Computed values

According to r2SCAN meta-GGA, the (100) surface of ZnCr2Te4 (Fd-3m) has a surface energy γ of 0.5 J/m^2.
At the r2SCAN meta-GGA level, Ni<sub>2</sub>ScGe (311) (No. 225) (treated as non-magnetic) (remark: perhaps lowered by a distortion) shows a surface energy γ of 1.6 J/m^2.
At the r2SCAN meta-GGA level, Mn<sub>4</sub>ZrSi<sub>2</sub> (210) (No. 136) shows a surface energy γ of 2.0 J/m^2.
At the r²SCAN+rVV10 level, the (101) surface of BaCaSn (Pnma) shows a surface energy γ of 0.7 J/m^2.
At the r²SCAN+rVV10 level, the (211) surface of CaTe (F-43m) shows a surface energy γ of 0.6 J/m^2.
At the r2SCAN meta-GGA level, perovskite BiSrO<sub>3</sub> (11-3) shows a surface energy γ of 0.7 J/m^2.
At the r²SCAN+rVV10 level, Ti<sub>3</sub>InSe<sub>6</sub> (0001) (No. 164) shows a surface energy γ of 0.2 J/m^2.
According to r2SCAN meta-GGA, the (10-10) surface of SrAg4Cd (P-6m2) has a surface energy γ of 0.8 J/m^2.
At the r2SCAN meta-GGA level, ZnPdDy (10-10) (No. 189) shows a surface energy γ of 1.3 J/m^2.
According to r2SCAN meta-GGA, SnPdSe (201) (No. 198) has a surface energy γ of 0.8 J/m^2.
According to r²SCAN+rVV10, InTeS (010) (No. 14) has a surface energy γ of 0.4 J/m^2.
According to r²SCAN+rVV10, Al<sub>2</sub>FeS<sub>4</sub> (0001) (No. 164) has a surface energy γ of 0.1 J/m^2.
According to r²SCAN+rVV10, double perovskite WCa<sub>3</sub>O<sub>6</sub> (111) has a surface energy γ of 1.4 J/m^2.
At the r²SCAN+rVV10 level, SnCu<sub>2</sub> (0001) (No. 194) (remark: perhaps lowered by a distortion) shows a surface energy γ of 0.4 J/m^2.
According to r2SCAN meta-GGA, PdFe<sub>2</sub> (331) (No. 227) has a surface energy γ of 2.1 J/m^2.
At the r2SCAN meta-GGA level, the (110) surface of SrIr4B4 (P42/n) shows a surface energy γ of 1.6 J/m^2.